Calculated properties

Calculations on TaI2ClF6 (C2/c, #15) with r2SCAN yield a field gradient Vzz at I of 210.36 10²¹ V/m², an asymmetry η of the gradient at I of 0.05 and a frequency of ¹²⁷I's highest NQR line of 1049.3 MHz.